{"compound": "cubic HfS2", "space_group": "Fd-3m", "system": "scandium incorporated on the hafnium sublattice (Sc_Hf), growth conditions giving the lowest defect formation energy", "method": "r2SCAN with HSE06 band edges", "remark": "further charges may be stable", "formation energy with Fermi level in mid gap [eV]": 0.53}
{"compound": "Ni0.125Mg0.875O", "space_group": "Fm-3m", "system": "configurationally random alloy", "method": "r2SCAN+U", "volume [Å³/atom]": 9.3}
{"compound": "rhombohedral ZrS2", "space_group": "R-3m", "system": "hafnium incorporated on the zirconium sublattice (Hf_Zr), growth conditions giving the lowest defect formation energy", "method": "r2SCAN+rVV10 with HSE06 band edges", "formation energy with Fermi level at valence band top (charge +2) [eV]": 0.87, "formation energy with Fermi level at valence band top (charge 0) [eV]": 0.00}
{"compound": "Mg0.875Zn0.125SiN2", "space_group": "Pna21", "system": "random alloy", "method": "DFT (r2SCAN)", "volume [Å³/atom]": 10.6}
{"compound": "orthorhombic Fe3B4(011) surface", "space_group": "Immm", "system": "Fe-terminated, with B beneath", "method": "DFT (r2SCAN)", "work function [eV]": 4.56}
{"compound": "orthorhombic TiV2C2", "space_group": "Immm", "method": "DFT (r2SCAN)", "volume [Å³/atom]": 11.1}
{"compound": "monoclinic HfO2", "space_group": "P21/c", "system": "Sc on Hf's site next to Ti on Hf's site", "method": "hybrid DFT (HSE06)", "remark": "the host may rearrange around Sc_Hf–Ti_Hf(+1)", "transition level above valence band (+2/+1) [eV]": 0.19, "transition level below conduction band (+2/+1) [eV]": 5.50, "transition level above valence band (+1/0) [eV]": 0.33, "transition level below conduction band (+1/0) [eV]": 5.35}
{"compound": "trigonal SrCaCu2As2(10-12) surface", "space_group": "P-3m1", "system": "As-terminated, with Cu beneath, from the bulk band edges", "method": "hybrid DFT (HSE06)", "ionization potential [eV]": 3.24}